First-principles data

Cs4Pb4I3Cl9 in Pm; PBEsol; energy relative to the composition-weighted average of CsPbI3 and CsPbCl3 in their Pnma forms: 13.76 meV atom⁻¹